The Sb-C pair (Sb_Si–C_i) in Si (lowest-energy structure taken separately for each charge) was studied in HSE06 hybrid DFT, where its V_rel (q = -1, E_F = VBM) equals 16.3 Å3, its relaxation volume for q = -1, E_F at the CBM equals 19.1 Å3, its lowest (most negative or least positive) strain derivative of the formation energy among defect orientations, (001) biaxial tension, charge state -1, Fermi level at the valence band maximum equals -221 meV/%, its largest (most positive) strain derivative of the formation energy among defect orientations, (001) biaxial tension, charge state -1, Fermi level at the valence band maximum equals 67 meV/%, its lowest slope of formation energy vs. tensile strain among defect orientations, uniaxial stress along [110], charge -1, Fermi level at the valence band maximum equals -109 meV/% and its max. dE_f/dε over orientations (uniaxial stress ∥ [110], tensile ε > 0, q = -1, E_F = E_VBM) equals 64 meV/%.

Within r2SCAN meta-GGA, diffusion of the pair of substitutional Sb and a vacancy on Si sites along the (110) twin boundary in MnP-type NiSi (remark: not checked against measurements) is found to have an energy barrier to migration along [001] of 2.22 eV, an energy barrier to migration along [1-10] of 2.22 eV, a migration barrier along the easiest direction, referenced to bulk of 0.74 eV and a migration barrier in the easiest direction minus the bulk's, plus the segregation energy of -0.15 eV.